First-principles data

At the r²SCAN level, MgPuO4 (space group P2_1/c, No. 14) shows a NV (300 K) of 1.3e+20 cm^-3, an energy offset ΔE to the next same-spin valence band of 0.06 eV and an energy separation between the spin-up and spin-down valence-band maxima of 0.89 eV.
According to r2SCAN+rVV10, Sn3IrS8 (space group C2/m) has a CIELAB lightness L* of 62, a CIELAB red-green coordinate a* of -4, a CIE 1976 b* coordinate of -8 and a C* value in CIELAB color space of 8.